IGZO [P2/m], vacancy-vacancy pair (VZn–VO), chemically ordered cations, lowest-energy relaxed structure in each charge state / DFT (r2SCAN) (remark: not checked against measurements) / relaxation volume of the defect with charge 0: -0.3 Å^3 / biaxial strain coefficient of the formation energy, (001) plane, tensile strain positive, charge state q = 0: -104 meV/% / slope of defect formation energy vs. axial tensile strain, uniaxial stress in the [100] direction, q = 0: -69 meV/%
3C-silicon carbide, vacancy-nitrogen pair (VC–NC), in the energetically most favorable arrangement on its migration route / DFT (PBEsol) (remark: a rival form or path lies close; the pair may not be bound; not checked against measurements) / relaxation volume in charge state +2 with the Fermi level at the valence band maximum: -3.7 Å^3 / Ω_rel for q = +2 with E_F at the conduction-band minimum: -5.0 Å^3
silicon, interstitial gold (Au(i)), in the energetically most favorable arrangement on its migration route / hybrid DFT (HSE06) (remark: the same calculation in r2SCAN missed its lab check) / relaxation volume in charge state +1 with the Fermi level at the valence band maximum: 18.4 Å^3 / Ω_rel for q = +1 with E_F at the conduction-band minimum: 15.5 Å^3
monoclinic HfO2 [P21/c], interstitial Fe, in the lowest form on its migration path / DFT (PBEsol) (remark: a rival form or path lies close; not checked against measurements) / relaxation volume in charge state +3 with the Fermi level at the valence band maximum: 5.3 Å^3 / Ω_rel for q = +3 with E_F at the conduction-band minimum: 9.8 Å^3
cubic indium sesquioxide, lithium replacing indium (LiIn), global-minimum configuration found for each charge state / DFT (r2SCAN) (remark: not checked against measurements) / relaxation volume in charge state -2 with the Fermi level at the valence band maximum: -0.2 Å^3 / Ω_rel for q = -2 with E_F at the conduction-band minimum: -11.0 Å^3 / minimum dE_f/dε over defect orientations for biaxial tensile strain in the (001) plane, q = -2, E_F at the VBM: -3 meV/% / maximum dE_f/dε over defect orientations for biaxial tensile strain in the (001) plane, q = -2, E_F at the VBM: 5 meV/% / lowest slope of formation energy vs. tensile strain among defect orientations, uniaxial stress along [110], charge -2, Fermi level at the valence band maximum: -6 meV/% / maximum strain derivative of the defect formation energy over orientations, uniaxial tension along [110], charge state -2, Fermi level at the VBM: 9 meV/%
aluminum nitride, tantalum replacing aluminum (TaAl), global-minimum configuration found for each charge state / DFT (r2SCAN) (remark: not checked against measurements) / relaxation volume of the defect with charge 0: 7.1 Å^3 / biaxial strain coefficient of the formation energy, (001) plane, tensile strain positive, charge state q = 0: -232 meV/% / slope of defect formation energy vs. axial tensile strain, uniaxial stress in the [100] direction, q = 0: -83 meV/%
MgO [Fm-3m], B on Mg's site next to a vacancy of Mg, in its lowest form at each charge / HSEsol (remark: not checked against measurements) / relaxation volume in charge state +1 with the Fermi level at the valence band maximum: 4.8 Å^3 / Ω_rel for q = +1 with E_F at the conduction-band minimum: 15.0 Å^3 / minimum dE_f/dε over defect orientations for biaxial tensile strain in the (001) plane, q = +1, E_F at the VBM: -107 meV/% / maximum dE_f/dε over defect orientations for biaxial tensile strain in the (001) plane, q = +1, E_F at the VBM: -25 meV/% / lowest slope of formation energy vs. tensile strain among defect orientations, uniaxial stress along [110], charge +1, Fermi level at the valence band maximum: -85 meV/% / maximum strain derivative of the defect formation energy over orientations, uniaxial tension along [110], charge state +1, Fermi level at the VBM: 17 meV/%
α-quartz silicon dioxide [P3221], carbon-boron pair (CO–BSi), global-minimum configuration found for each charge state / DFT (r2SCAN) (remark: not checked against measurements) / relaxation volume in charge state -1 with the Fermi level at the valence band maximum: -1.4 Å^3 / Ω_rel for q = -1 with E_F at the conduction-band minimum: -16.3 Å^3